Simulation summary

Calculations on a sheet of In3Ga5Se4S4 (Pm) (1 layer) with r2SCAN+D3(BJ) (remark: doubtful) yield an E_vac − E_VBM of 6.13 eV.
With HSE, we obtain for a V_Al[0] center (site 3 of 3) in Ag₇Al₃ intermetallic (P1) (30-atom simulation cell) a density of states within about 0.4 eV of the Fermi energy of 0.248 states/eV per atom.